PBEsol+SOC predicts that AlNi2Co in P4/mmm has a mean density of states in a window of roughly ±0.2 eV centred on EF of 1.066 states/eV per atom, a highest spin magnetic moment among all atomic sites of 1.134 Bohr magnetons and a largest magnitude of the atomic orbital moment μL of 0.085 Bohr magnetons.